At the r2SCAN level, Y₂Rh₂In [Immm] shows a lattice parameter a of 4.395 angstrom, a lattice parameter b of 5.889 angstrom, a lattice parameter c of 8.214 angstrom, a mass density of 7.786 g/cm³, an average nearest-neighbor distance of 2.777 angstrom and a minimum interatomic distance of 2.666 angstrom.